First-principles data

With HSE06, we obtain for K2ZnSbCl (P63/mmc) a formation enthalpy of -1.12 eV atom⁻¹. Calculations on ZrRu2C (R-3m) with r2SCAN yield a formation enthalpy of 0.63 eV atom⁻¹. With r2SCAN, we obtain for La2Cu (C2/m) a formation enthalpy of -0.09 eV atom⁻¹. Calculations on NaTlCl4 (I41/a) with r2SCAN yield a formation enthalpy of -1.28 eV atom⁻¹. Calculations on NaYPd2Bi2 (P63/mmc) with PBEsol yield a formation enthalpy of -0.59 eV atom⁻¹. With r2SCAN, we obtain for PbHgO3 (R-3c) a formation enthalpy of -0.71 eV atom⁻¹. With r2SCAN+rVV10, we obtain for antiperovskite Sr3PbO a formation enthalpy of -1.70 eV atom⁻¹. With r2SCAN+D4, we obtain for ZnSi3As2 (I-4m2) a formation enthalpy of -0.14 eV atom⁻¹.